Simulation summary

We ran r²SCAN+rVV10 on CuSb2 (Pa-3) and found that its computed energy band gap is 0.00 eV.
When FeSn2Ge (P42/mnm, tetragonal) is calculated with DFT-r2SCAN, the computed energy band gap is 0.00 eV.